Simulation summary

When tin on the gallium site in TiIr2Ga [P4/mmm] (1 in 8) is calculated with hybrid DFT (HSE06) (remark: doubtful: it includes the strain energy of another functional's geometry), the substitutional energy is 1.2 eV.